At the PBE+D3(BJ) level, trigonal ordered HfS1.5Se0.5 (No. 156) shows a hole mass (harmonic mean over directions) of 0.308 m_e.